Calculated properties

Q: What does DFT-LDA give for SnMoS4 (R3m) (remark: doubtful: it includes the strain energy of another functional's geometry)?
A: The formation energy from the elements is -0.54 eV atom⁻¹.